Simulation summary

With the mean of r2SCAN and BEEF-vdW, we obtain for oxygen adsorbed on Pd(111) strained by -1.5% an O chemisorption energy at 1/4 ML of -1.30 eV, a work-function change Δφ at 1/4 monolayer of 0.54 eV and an energy change ΔE for reversing the order of the top two layers beneath an oxygen adlayer of 0.00 eV/atom.

With the mean of r2SCAN and BEEF-vdW, we obtain for O adsorbed on monolayer Mo on Rh/Ir(111) an O chemisorption energy at 1/4 ML of -4.23 eV, a differential O adsorption energy from 1/4 to 1/2 ML of -4.18 eV, an oxygen adsorption energy for the coverage step from 1/2 to 1 ML of -3.72 eV, a work-function change Δφ at 1/4 monolayer of -0.15 eV, an out-of-plane O vibration frequency at 1/4 monolayer of 519 1/cm and an energy change ΔE for reversing the order of the top two layers beneath an oxygen adlayer of 0.41 eV/atom.

With BEEF-vdW (VASP), we obtain for oxygen on +0.8%-strained Pd_ML/Ru(0001) an O chemisorption energy at 1/4 ML of -0.739 eV, a differential O adsorption energy from 1/4 to 1/2 ML of 0.0608 eV, an oxygen adsorption energy for the coverage step from 1/2 to 1 ML of 1.24 eV and an out-of-plane O vibration frequency at 1/4 monolayer of 412 1/cm.

With PET-MAD (a learned potential), we obtain for oxygen on -1%-strained Li_ML/Mg(0001) an O chemisorption energy at 1/4 ML of -5.72 eV, a differential O adsorption energy from 1/4 to 1/2 ML of -6.16 eV, an oxygen adsorption energy for the coverage step from 1/2 to 1 ML of -6.58 eV and an out-of-plane O vibration frequency at 1/4 monolayer of 259 1/cm.

With PET-MAD (a learned potential), we obtain for oxygen on a monolayer of Ti on Ir(111) at +4% strain an O chemisorption energy at 1/4 ML of -6.96 eV, a differential O adsorption energy from 1/4 to 1/2 ML of -6.84 eV, an oxygen adsorption energy for the coverage step from 1/2 to 1 ML of -6.17 eV and an out-of-plane O vibration frequency at 1/4 monolayer of 503 1/cm.

Calculations on oxygen on Be(0001) at -1.2% strain with the mean of r2SCAN and BEEF-vdW (remark: the structure didn't stay intact) yield an O chemisorption energy at 1/4 ML of -3.85 eV, a differential O adsorption energy from 1/4 to 1/2 ML of -3.51 eV, an oxygen adsorption energy for the coverage step from 1/2 to 1 ML of -0.94 eV, an out-of-plane O vibration frequency at 1/4 monolayer of 505 1/cm and an energy change ΔE for reversing the order of the top two layers beneath an oxygen adlayer of 0.00 eV/atom.

Calculations on O* on the Re monolayer of Re/Os/Pt(111) with -2% applied strain with PET-MAD (a learned potential) yield an O chemisorption energy at 1/4 ML of -4.26 eV, a differential O adsorption energy from 1/4 to 1/2 ML of -4.38 eV, an oxygen adsorption energy for the coverage step from 1/2 to 1 ML of -3.80 eV and an out-of-plane O vibration frequency at 1/4 monolayer of 523 1/cm.

Calculations on oxygen on Ru(0001) at -2% strain with PET-MAD (a learned potential) yield an O chemisorption energy at 1/4 ML of -3.48 eV, a differential O adsorption energy from 1/4 to 1/2 ML of -3.32 eV, an oxygen adsorption energy for the coverage step from 1/2 to 1 ML of -2.23 eV and an out-of-plane O vibration frequency at 1/4 monolayer of 523 1/cm.

With BEEF-vdW (VASP, free layers: 2, k points: 12, layers: 4), we obtain for O on Rh(111) an O chemisorption energy at 1/4 ML of -1.78 eV and an out-of-plane O vibration frequency at 1/4 monolayer of 452 1/cm.

Calculations on oxygen on a monolayer of Ni on Rh on Cu(111) at +1.4% strain with HSE06 (our DFT code) yield an O chemisorption energy at 1/4 ML of -2.28 eV, a differential O adsorption energy from 1/4 to 1/2 ML of -0.755 eV, an oxygen adsorption energy for the coverage step from 1/2 to 1 ML of -0.0311 eV and a work-function change Δφ at 1/4 monolayer of 1.02 eV.

With HSE06 (VASP), we obtain for O adsorbed on monolayer Pt on Ag/Pd(111) an O chemisorption energy at 1/4 ML of -0.802 eV, a differential O adsorption energy from 1/4 to 1/2 ML of 0.182 eV, an oxygen adsorption energy for the coverage step from 1/2 to 1 ML of 1.57 eV and a work-function change Δφ at 1/4 monolayer of -0.12 eV.

Calculations on O on Hf(0001) with the mean of r2SCAN and BEEF-vdW yield an O chemisorption energy at 1/4 ML of -6.23 eV, a differential O adsorption energy from 1/4 to 1/2 ML of -6.05 eV, an oxygen adsorption energy for the coverage step from 1/2 to 1 ML of -5.31 eV, an out-of-plane O vibration frequency at 1/4 monolayer of 447 1/cm and an energy change ΔE for reversing the order of the top two layers beneath an oxygen adlayer of 0.00 eV/atom.